Computed values

WMoO$_6$ [Pm, No. 6], isolated sheet, number of layers: 1 by vdW-DF-C09 → calculated E$_g$ 0.95 eV
GeSiO$_4$ [P2$_1$/c, No. 14], (010)-oriented surface, slab thickness = 4.3 Å by PBE+D3(BJ) → calculated E$_g$ 3.11 eV